Computed values

| Crystal | Case | Functional | Remark | Result |
|---|---|---|---|---|
| reactant complex of the gas-phase reaction Ru(chd)(CO)2 + B(OH)(OSiH3)2 → RuH(OB(OSiH3)2)(chd)(CO)2 | singlet; second reactant: a molecular model of boron's hydroxyl; surface modeled: silica; chd: 1,3-cyclohexadiene | PBE0-D3(BJ)//ωB97X-D3(BJ) | not checked against measurements | 298 K enthalpy referenced to the isolated reactants -58.0 kJ mol⁻¹ |
| Sc_Ni in NiAl(110) (Al/Ni-terminated, site depth 0.2 Å) | Sc relaxes off the site | rev-vdW-DF2 | - | height of the scandium atom over the uppermost atoms of the pristine surface 0.70 Å; deviation of the scandium atom from the regular lattice position 0.90 Å; distance from the scandium atom to its nearest aluminum neighbor 2.74 Å; distance from the scandium atom to its nearest nickel neighbor 2.93 Å; Bader effective charge of Sc 1.17 e; maximum displacement of the host atoms 0.20 Å |
| free-standing (101) slab of polar orthorhombic (Pca21) Hf0.5Zr0.5O2 with 4 cation layers | polar axis c, Hf and Zr in alternate planes, bare | r2SCAN on r2SCAN+rVV10 geometries | not checked against measurements | parent-crystal ΔE vs. bulk monoclinic (P21/c) 54.6 meV per cation; vacuum level offset ΔE_vac (positive polar face minus negative polar face) -0.95 eV |
| perovskite-type SrTiO3 with 1 Sr atom and 1 O atom removed from a cell of 8 formula units | lowest arrangement found, stress-free, space group Amm2 | LDA | not checked against measurements | computed E_gap 1.92 eV |
| amorphous 1:3:2 indium-gallium-zinc oxide | Ga atom (bonded to 5 O; 3.69 Å from the defect) at an O vacancy holding one H (charge +1; as H on metal; the missing O was bonded to 1 In, 1 Ga and 1 Zn; nearest metals Zn at 1.7 Å, Ga at 2.0 Å, In at 2.6 Å, Ga at 3.1 Å and Ga at 3.2 Å) | LAK on r2SCAN geometries | such values missed their lab check; a learned potential made the glass | ⁷¹Ga quadrupolar coupling constant C_Q -28.8 MHz |
| splitting of SiH3SiHSiH3* into SiH3SiH* and SiH3* on the CoSi2(111) surface with silicon as the outermost layer | - | RPBE//rev-vdW-DF2 | not checked against measurements; a bond is so stretched that an adsorbate may be little more than its pieces | reaction energy for separately adsorbed reactants and products -0.31 eV |
| atomic S adsorbed on bare NiSi(010), in the setting Pnma, whose b is the shortest axis | coverage 0.89 per nm² | RPBE | the thin slab distorts; the surface is metastable, as it has a lower form; a bond of the surface opens | d_min(S_ads-Si_surf) 2.25 Å |
| an adlayer of OH on Si-terminated C54-TiSi2(111) | 1.36 nm² cell | rev-vdW-DF2 | not checked against measurements; the surface itself rearranges; at best metastable in rev-vdW-DF2; may be far too high, as forms that rebuild the surface were set aside | average formation energy per adsorbate at a coverage of 15.4 nm⁻², relative to gas-phase H2O and H2 -1.07 eV; average formation energy per adsorbate at a coverage of 17.6 nm⁻², relative to gas-phase H2O and H2 -1.00 eV |
| reaction Ru(Me-amd)2* + H* → Ru(Me-amd)* + HMe-amd* on Ru(0001) | HMe-amd: N,N'-dimethylacetamidine, Me-amd: N,N'-dimethylacetamidinate | harmonic transition-state theory on r2SCAN+rVV10//rev-vdW-DF2 | the same calculation in rev-vdW-DF2 missed its lab check on barriers; the path may rise further; a much lower path may exist; only an estimate, as no saddle converged | log₁₀(k1/s⁻¹), forward step, per site with θ = 1 for each adsorbed reactant, T = 200 °C -0.8; log₁₀(k1/s⁻¹), forward step, per site with θ = 1 for each adsorbed reactant, T = 300 °C 1.9; log₁₀(k1/s⁻¹), forward step, per site with θ = 1 for each adsorbed reactant, T = 400 °C 3.8; log10 of the reverse reaction rate per site in s⁻¹ at unit coverages and 300 °C 5.9 |
| HfCl4 adsorbed on hydroxylated monoclinic HfO2(001) with 7.6 × 10¹⁴ bridging OH per cm² | coverage 0.95 per nm², intact | HSE06-D3//r2SCAN+rVV10 | not checked against measurements; partly dissociated, with a bond stretched by over 18% | electronic adsorption energy ΔE_ads, exothermic negative -3.06 eV |
| gas-phase reaction Pd(CO)3 → Pd(CO)2 + CO | - | a collision-limit estimate on CCSD(T)//PBE0-D3(BJ) | not checked against measurements | upper-bound log10 k(p→∞) at 200 °C, with k in s⁻¹ 10.3; upper-bound log10 k(p→∞) at 300 °C, with k in s⁻¹ 11.6; upper-bound log10 k(p→∞) at 400 °C, with k in s⁻¹ 12.4 |
| the reaction Al(CH3CH(CH2)CH3)3Cl* + Ti(CH3)Cl2* → Al(CH3CH(CH2)CH3)2Cl* + Ti(CH3CH(CH2)CH3)(CH3)Cl2* on Al-terminated γ-TiAl(110) | - | harmonic transition-state theory on RPBE//rev-vdW-DF2 | may include the slab's own magnetism | log₁₀(k1/s⁻¹), forward step, per site with θ = 1 for each adsorbed reactant, T = 200 °C -0.6; log₁₀(k1/s⁻¹), forward step, per site with θ = 1 for each adsorbed reactant, T = 300 °C 1.7; log₁₀(k1/s⁻¹), forward step, per site with θ = 1 for each adsorbed reactant, T = 400 °C 3.2 |